First-principles data

Task: estimate the HSE06 result for a (10-11) film of HfB2 (about 15 Å thick, with Zr for the outermost Hf).
Answer: theoretical bandgap 0.00 eV

Q: What does BEEF-vdW give for Pt<sub>5</sub>Rh<sub>2</sub>Fe<sub>2</sub>(010) surface (space group Fmmm, no. 69) (11.4 Å film)?
A: The total magnetic moment per atom is 1.02 Bohr magnetons per atom.

Task: estimate the LDA+U result for the (110) surface of Pb2Ti3O8 (space group C2/m) (5.3 Å film).
Answer: valence band maximum below the vacuum level 5.79 eV

Q: What does HSE06 give for a neutral nitrogen vacancy in Al<sub>2</sub>InNAs<sub>2</sub> (space group I-4m2, no. 119) (30-atom cell) (remark: doubtful)?
A: The total magnetic moment per cell is 0.250 μB and the largest atomic spin magnetic moment is 0.011 μB.